Task: estimate the r2SCAN-D4//ωB97X-D3(BJ) result for the gas-phase dissociative ionization e⁻ + AsH2(NHMe) → AsH2 + NHMe⁺ (rearranged) + 2 e⁻ (remark: not checked against measurements).
Answer: minimum energy thermochemically required for the reaction at 0 K 8.47 eV

Task: estimate the PBE0-D3(BJ)//ωB97X-D3(BJ) result for gaseous CrMe (name: methylchromium) (remark: not checked against measurements).
Answer: vertical ionization energy 7.40 eV, adiabatic IE 7.36 eV, vertical electron affinity (VEA) 0.35 eV, EA_ad 0.37 eV and negative-ion vertical detachment energy 0.37 eV

Q: What does r2SCAN+rVV10 give for Hf(NMe2)4 adsorbed on bare Si0.5Ge0.5(100), with buckled dimers (p(2×2)) (not dissociated, surface concentration 0.82E14 cm-2) (remark: one random arrangement of the alloy; a bond of the surface opens)?
A: The shortest bond length between an Hf atom of the adsorbate and an Ge atom of the surface is 2.98 Å, the shortest bond length between an N atom of the adsorbate and an Si atom of the surface is 1.85 Å, the largest change in Hf-N bond length on adsorption is 0.327 Å, the largest change in C-N bond length on adsorption is 0.037 Å and the largest change in C-H bond length on adsorption is -0.012 Å.

Q: What does RPBE//rev-vdW-DF2 give for TaCp adsorbed on Al-terminated Al3Ta(110) (remark: the same calculation in rev-vdW-DF2 missed its lab check)?
A: The energy of formation from Ta(s), CH$_4$(g) and H$_2$(g) is 6.01 eV.

Task: estimate the ωB97M-V/SMD//B3LYP-D4 result for the aqueous cleavage of the B-N bond of B(OH)2-NHBH2 (a cluster model of boron nitride) by HF2⁻ (microsolvated by 3 extra waters, 1 mol/L etchant, associative route) (remark: this method missed its lab check).
Answer: electronic energy of the post-reactive complex measured from the reactants at infinite separation -89.3 kJ/mol

Q: What does B2GP-PLYP-D3(BJ)//ωB97X-D3(BJ) give for dissociative electron attachment to gas-phase MoO$_2$I yielding O⁻ and MoOI (remark: not checked against measurements)?
A: The minimum energy thermochemically required for the reaction at 0 K is 5.15 eV.

Q: What does r2SCAN+rVV10//rev-vdW-DF2 give for the dissociation step *Ru(C$_2$H$_5$)Cl(CO)$_3$ → *RuCl(CO)$_3$ + *C$_2$H$_5$ on the (0001) facet of Ru (remark: the same calculation in rev-vdW-DF2 missed its lab check; a ligand is bound by another atom than usual; only an estimate, as no saddle converged)?
A: The barrier height from the adsorbed reactant to the transition state is 1.26 eV.

Task: estimate the transition-state theory on rev-vdW-DF2//r2SCAN+rVV10 (no better than guessing on published processes) result for the initial uptake of tetrakis(dimethylamido)hafnium after the inhibitor benzotriazole (100 Pa; a layer with a one-molecule gap in each cell wherever it stays) on pristine W(110) compared with an amorphous Si$_3$N$_4$ surface carrying 4.3 NH$_2$ and 4.3 NH groups per nm² (partial pressure of the precursor: 10 Pa) (remark: this method missed its lab check on sticking probabilities; first steps on ideal surfaces, not a film's selectivity; one patch of a glass that a learned potential made; the slab has a lower form; this approach missed its lab check on selectivity; uptake on Si3N4 may be too low; uptake on W(110) may be too high).
Answer: log10 of the W(110)/Si$_3$N$_4$ uptake rate ratio at 150 °C 21.9, log10 of the W(110)/Si$_3$N$_4$ uptake rate ratio at 250 °C 19.7 and log10 of the W(110)/Si$_3$N$_4$ uptake rate ratio at 350 °C 18.2

Q: What does ωB97M-V/C-PCM//B3LYP-D4 with no outer waters give for the aqueous equilibrium [AuCl(H2O)3]²⁺ + Cl⁻ ⇌ [AuCl2(H2O)2]⁺ + H2O (remark: the same calculation in ωB97M-V/SMD missed its lab check)?
A: The log10 of the complex formation constant at 25 °C is 29.4.

Task: estimate the r2SCAN+rVV10 result for the reaction [C4H9O]* + Ru(tmm)(CO)3 → [C4H9O]Ru(tmm)(CO)2* + CO (Ru(tmm)(CO)3 = tricarbonyl(trimethylenemethane)ruthenium) at a full inhibitor layer of butanal (bound by butanal + H* → C4H9O*; 3.0 per nm²) on monoclinic ZrO$_2$($\bar{1}$11), hydroxylated (4.5 bridging OH per nm²) (A = 1.33 nm² per cell) (remark: not checked against measurements; an unconfirmed saddle).
Answer: energy of the transition state with respect to the separated reactants 1.50 eV and energy barrier with respect to the adsorbed state 2.09 eV

Task: estimate the PBEsol on rescaled r2SCAN geometries result for an unsupported Ø 0.47 nm nanowire with [010] axial orientation, made of iridium monosilicide in Pnma, orthorhombic (4 atoms per unit cell, composition Ir$_2$Si$_2$, T = 300 K, transport along the wire axis) (remark: not checked against measurements).
Answer: ballistic Landauer conductance at μ − E$_F$ = -0.2 eV 1.23 G₀, ballistic Landauer conductance at μ − E$_F$ = -0.1 eV 1.03 G₀, ballistic Landauer conductance at μ − E$_F$ = +0.1 eV 1.98 G₀ and ballistic Landauer conductance at μ − E$_F$ = +0.2 eV 2.01 G₀

Task: estimate the PBE0-D3(BJ)//ωB97X-D3(BJ) result for the gas-phase dissociative electron attachment e⁻ + SnMe2(vinyl) → SnMe2 + C2H3⁻ (remark: not checked against measurements).
Answer: minimum energy thermochemically required for the reaction at 0 K 1.51 eV

Q: What does PBE0-D3(BJ) on r2SCAN+rVV10 geometries give for the reaction Ta-O + NH3 → Ta-NH2 + H-O of one molecule with one Ta-O bond in Ta$_2$O$_5$ glass (scission of a representative 2.02 Å bond, with 6 O around the attacked tantalum and 2 Ta subtending 167° at the leaving oxygen) (remark: barely checked against measurements; a learned potential made the glass; other bonds change too; probably about 0.2 eV too low, to judge by coupled cluster on molecules; the search is unsure in glasses with a metal; includes the molecule's move from another atom, where it may react more easily; the attacked bond doesn't fully break; a higher saddle may lie on the way)?
A: The E$_{act}$ with respect to the molecule's most favorable state next to the bond is 2.61 eV.

Q: What does r2SCAN-D4//ωB97X-D3(BJ) give for the fragmentation of gaseous As(SH)$_3$ into As(SH)$_2$ and SH⁻ upon electron capture (remark: not checked against measurements)?
A: The minimum energy thermochemically required for the reaction at 0 K is 0.16 eV.

Task: estimate the ωB97M(2)//PBE0-D3(BJ) result for the gas-phase reaction SiMe3(OEt) + HF → SiMe3F + EtOH (remark: not checked against measurements).
Answer: ΔH$_{rxn}$ at 298 K -43.7 kJ/mol

Task: estimate the ωB97X-D3(BJ) result for gaseous SnH3(SMe) (name: trihydrido(methanethiolato)tin).
Answer: Sn–H distance (center to ligand) 1.696 Å, Sn–S distance 2.374 Å, smallest ∠(H–Sn–H) 109 deg, largest hydrogen–tin–hydrogen bond angle 111 deg, smallest H–Sn–S bond angle 108 deg and ∠(H–Sn–S)_max 109 deg

Q: What does r2SCAN-D4//PBE0-D3(BJ) give for the gas-phase reaction S(NMe2)2 → S(NMe2) + NMe2 (remark: not checked against measurements)?
A: The bond dissociation energy at 298 K (as an enthalpy) is 177.4 kJ/mol.

Q: What does HSE06 on r2SCAN geometries give for an O atom (bonded to 2 In and 1 Ga; 3.27 Å from the defect) at interstitial H (charge -1; as a hydroxyl; nearest metals Ga at 2.5 Å, In at 2.7 Å, In at 3.0 Å, In at 3.0 Å and In at 3.3 Å) in amorphous In-Ga-Zn oxide (In:Ga:Zn = 3:1:1) (remark: such values missed their lab check; a learned potential made the glass; it may ionize in a larger cell; metals trap two of the electrons, and in HSE06 such forms are almost never as stable as charge +1; includes a lasting rearrangement of the glass)?
A: The ¹⁷O quadrupole coupling C_Q (eQV_zz/h) is -3.45 MHz.

Task: estimate the ωB97M-V//ωB97X-D3(BJ) result for the gas-phase ion-pair formation e⁻ + CH2=NH → H2CN⁺ (rearranged) + H⁻ + e⁻ (parent molecule: methanimine) (remark: not checked against measurements).
Answer: minimum energy thermochemically required for the reaction at 0 K 10.32 eV

Task: estimate the binary-encounter-Bethe (BEB) theory on Hartree-Fock orbitals with an ωB97M-V threshold result for gaseous NiPr2 (name: diisopropylaminyl radical) (remark: not checked against measurements).
Answer: total cross section for ionization by electron impact at 10 eV 0.106 Å², total cross section for ionization by electron impact at 12 eV 0.334 Å², total cross section for ionization by electron impact at 15 eV 1.43 Å², total cross section for ionization by electron impact at 20 eV 5.17 Å², total cross section for ionization by electron impact at 30 eV 11.1 Å² and total cross section for ionization by electron impact at 50 eV 16.2 Å²

Q: What does LDA give for wurtzite ZnO doped with 33.3% Sr on the cation sites (stress-free, Zn$_{32}$Sr$_{16}$O$_{48}$ SQS supercell, one configuration) (remark: not checked against measurements; linear only in small strains)?
A: The longitudinal sound velocity v$_{33}$^D is 4.96 km/s.

Q: What does r²SCAN give for an O atom (bonded to 2 In and 1 Ga; 3.99 Å from the defect) at interstitial H (charge +1; as a hydroxyl; nearest metals In at 2.6 Å, In at 2.6 Å, In at 2.7 Å, In at 3.2 Å and In at 3.5 Å) in amorphous In-Ga-Zn oxide (In:Ga:Zn = 4:1:1) (remark: not checked against measurements; a learned potential made the glass; the structure isn't a minimum in HSE06; without the cell's charged background, about 0.2 eV higher per unit of positive charge; with the core hole its sign may differ)?
A: The ΔE$_B$(O 1s, initial state) with respect to the pristine-film O average is 0.18 eV and the initial-state contribution to the O 1s binding energy shift, referenced to the same atom with no defect present is -0.24 eV.

Task: estimate the rev-vdW-DF2 result for dissociation of adsorbed WO$_2$I into WOI* and O* on Si-terminated t-WSi$_2$(112) (tetragonal) (remark: the saddle has no imaginary mode on a rigid slab).
Answer: breaking W-O bond distance at the TS 2.58 Å, Q$_{ads}$^TS (Bader, net) -2.48 e and zero-point energy contribution to the forward activation barrier -0.03 eV

Q: What does ωB97M-V//ωB97X-D3(BJ) give for the AsCl(SH)⁺ + Cl + 2e⁻ channel in electron ionization of gaseous AsCl$_2$(SH) (remark: not checked against measurements)?
A: The minimum energy thermochemically required for the reaction at 0 K is 11.08 eV.